Simulation summary

According to B3LYP, Al substituting for Zn in MgCd2ZnTe4 (Pm) (1 in 4) has a calculated HOMO-LUMO energy gap ΔE_HL of 0.000 eV.
According to DFT-PBEsol, an ultrathin sheet of PtTiSe₄ has a valence band maximum below the vacuum level of 5.24 eV.